Simulation summary

formula & case & functional & remark & O 1s binding energy shift without final-state effects, relative to the O average in the defect-free film [eV] & initial-state contribution to the O 1s binding energy shift, referenced to the same atom with no defect present [eV] \\
\hline
amorphous InGaZnO4 of low density (5.53 g/cm³) & O atom (bonded to 2 Ga and 1 Zn; 3.93 Å from the defect) at interstitial H (charge -1; as a hydroxyl; nearest metals Ga at 2.4 Å, In at 2.6 Å, In at 2.8 Å, Ga at 2.8 Å and In at 2.8 Å) & r²SCAN & not checked against measurements; a learned potential made the glass; the structure isn't a minimum in HSE06; metals trap two of the electrons, and in HSE06 such forms are almost never as stable as charge +1; includes a lasting rearrangement of the glass; without the cell's charged background, about 0.2 eV higher per unit of positive charge; with the core hole its sign may differ & -0.27 & -0.02 \\
In-Ga-Zn oxide (amorphous, 1:3:6 metal atomic ratio) & O atom (bonded to 2 Ga and 1 Zn; 3.08 Å from the defect) at an O vacancy holding one H (charge -1; as H on metal; the missing O was bonded to 1 In, 2 Ga and 1 Zn; nearest metals Ga at 1.7 Å, Ga at 1.7 Å, Zn at 1.9 Å, In at 2.6 Å and Ga at 3.2 Å) & r²SCAN & not checked against measurements; a learned potential made the glass; metals trap two of the electrons, and in HSE06 such forms are almost never as stable as charge +1; without the cell's charged background, about 0.2 eV higher per unit of positive charge; with the core hole its sign may differ & -0.31 & -0.23 \\